According to GGA-PBEsol, CaNi2P2 in I4/mmm has a magnetic moment per atom of 0.00 Bohr magnetons per atom.
According to r²SCAN, NaZnAs in P4/nmm has a highest Γ-point phonon frequency without LO–TO splitting of 229 cm^-1, a strongest Raman mode frequency of 189 cm^-1, a differential Raman cross-section per unit volume of the most intense peak above 50 cm⁻¹ of 1259.9 10⁻⁹ per cm and steradian, a total Raman efficiency S_tot for shifts above 50 cm⁻¹ without LO lines of 1968.0 10⁻⁹ per cm and steradian and an area of the strongest Raman peak normalized to the total area above 50 cm⁻¹ (LO phonons omitted) of 64 %.